DFT results

δ-Pd2Al3 (P-3m1), at 4.5 GPa / TM / average DOS within approximately ±0.2 eV of the Fermi level 0.232 states/eV per atom
MgTaPt₂ (P4/mmm) / r2SCAN / average DOS within approximately ±0.2 eV of the Fermi level 0.367 states/eV per atom / mean carrier speed at the Fermi energy 6.678 10⁵ m/s / Drude ħω_p (rms average over x, y and z) 5.819 eV / basal-plane Drude plasma energy ħω_p 5.605 eV / c-axis Drude plasma frequency 6.227 eV / direction-averaged ρλ 12.00 10⁻¹⁶ Ω m²
Cu3Au-type TiPt₃, +2% [111] uniaxial strain, lateral dimensions fixed / PBEsol / average DOS within approximately ±0.2 eV of the Fermi level 0.434 states/eV per atom / mean carrier speed at the Fermi energy 2.498 10⁵ m/s / E_strain 8.292 meV per atom / stress along the uniaxial loading direction (positive for tension) 8.688 GPa
SrCaAuZn (Amm2) / HSE12 / average DOS within approximately ±0.2 eV of the Fermi level 0.515 states/eV per atom / mean carrier speed at the Fermi energy 5.346 10⁵ m/s
CuAl₃ (Pmmn) / rSCAN / average DOS within approximately ±0.2 eV of the Fermi level 0.281 states/eV per atom
V₃Pd (Pm3̄n), cell parameters taken from V₃Ni / r2SCAN / average DOS within approximately ±0.2 eV of the Fermi level 1.447 states/eV per atom
Ta₅Rh (P4/mmm), -1% isotropic strain within the (001) plane / PBEsol / average DOS within approximately ±0.2 eV of the Fermi level 0.796 states/eV per atom / E_strain 3.226 meV per atom / average in-plane stress (σ_xx + σ_yy)/2 (tensile > 0) -3.038 GPa
ordered Ba₀.₅Sr₀.₅Ir₂Ge₂ (Cmmm) / r2SCAN / average DOS within approximately ±0.2 eV of the Fermi level 0.236 states/eV per atom / arithmetic mean of the Voigt and Reuss shear moduli 59.08 GPa / Young's modulus E in the Hill approximation 143.0 GPa / ν (Hill average) 0.211 / longitudinal wave velocity of the polycrystalline aggregate 3.900 km s⁻¹ / shear sound speed (polycrystalline) 2.361 km s⁻¹
SrMgAl₃ (I4̄m2) / vdW-DF3-opt1 / average DOS within approximately ±0.2 eV of the Fermi level 0.271 states/eV per atom
ScZrNi2 (Fm-3m), on the lattice of ScZrRu2 / PBEsol / average DOS within approximately ±0.2 eV of the Fermi level 0.911 states/eV per atom / mean carrier speed at the Fermi energy 3.782 10⁵ m/s / maximum spin magnetic moment on a single atom 0.000 μ_B / Drude ħω_p (rms average over x, y and z) 5.038 eV / direction-averaged ρλ 8.509 10⁻¹⁶ Ω m²
Ti3Ru2Ga (P4/mmm), on the lattice of Ti3Fe2Ga / MS-B86bl / average DOS within approximately ±0.2 eV of the Fermi level 0.400 states/eV per atom
Y₂Pd₂PBiO₂ (P4mm) / r²SCAN+D3(BJ)-ATM / average DOS within approximately ±0.2 eV of the Fermi level 0.707 states/eV per atom
ZrFe₄Au (F4̄3m) / HISS / average DOS within approximately ±0.2 eV of the Fermi level 0.402 states/eV per atom / spin polarisation near the Fermi level 19.05 % / maximum spin magnetic moment on a single atom 3.110 μ_B
Fe2Pd (Cmmm) / vdW-DF2 / average DOS within approximately ±0.2 eV of the Fermi level 1.108 states/eV per atom / spin polarisation near the Fermi level -75.43 % / maximum spin magnetic moment on a single atom 2.810 μ_B
BaSbAs (Amm2), at 4.5 GPa / rMS-RPBEl (remark: doubtful) / average DOS within approximately ±0.2 eV of the Fermi level 0.283 states/eV per atom
Ti₂PdNi₃Al₂ (P4̄m2), +4.5% [001]/[100] shear strain / PBEsol / average DOS within approximately ±0.2 eV of the Fermi level 0.775 states/eV per atom / E_strain 6.272 meV per atom / τ_shear 3.705 GPa